Simulation summary

AlBN2 (space group R3m); r2SCAN; unit-cell parameter a: 2.853 Å; lattice constant c: 13.97 Å; ρ_calc: 3.330 g/cm3; ⟨d_NN⟩: 1.643 Å; minimum first-shell coordination distance d_min of Al: 1.801 Å; longest Al–X distance (X = first-shell neighbor): 1.872 Å
Bi2 Sb2 Se3 Te3 (space group No. 8), P = 4.5 GPa; PBE+D3(BJ); volume per atom: 27 Å3/atom
Na2TaNbO6 (space group P4/mmm); revTPSS (remark: doubtful); electron effective mass: 0.38 mₑ
luzonite AlGa₃As₄; vdW-DF-C09; computed band gap: 0.7 eV; vs measured: Ga0.75Al0.25As (alloy, F-43m): band gap 1.81 eV (film, 300 K, direct, reflectivity)
Al2SeS (space group P-3m1), on the lattice of Ga2SeS; GW (G0W0@PBE); computed band gap: 1.9 eV
Pt1 Se6 Sn1 Zr1, 2D form; PBEsol; ionization energy: 5.7 eV
As1 B4 N1 P2 (space group No. 38), P = 8 GPa; AM05; volume per atom: 10 Å3/atom
Mg2CuGeO4 (space group Cm), +0.75% uniaxial strain along [001]; optB88-vdW; average DOS within approximately ±0.2 eV of the Fermi level: 0.310 states/eV per atom; E(ε) − E(0): 0.196 meV per atom; stress along the uniaxial loading direction (positive for tension): 0.823 GPa
Al5 Ni1 Rh2 (space group No. 25); PBE; average DOS within approximately ±0.2 eV of the Fermi level: 0.396 states/eV per atom
Cr1 Hf1 N2 (space group No. 123), at the lattice parameters of TiCrN₂; PBEsol; average DOS within approximately ±0.2 eV of the Fermi level: 0.316 states/eV per atom; mean carrier speed at the Fermi energy: 6.079 10⁵ m/s; spin polarization P close to the Fermi level: -3.55 %; largest on-site spin moment: 2.237 μ_B
S1 Sr1 (space group No. 225), at the lattice parameters of SrSe; PBEsol; ⟨d_NN⟩: 3.095 Å; mean bond length between the S site and its 6 nearest neighbours: 3.095 Å
CrVSe4 (space group Imma), at 1 GPa; HSE06; largest on-site spin moment: 2.921 μ_B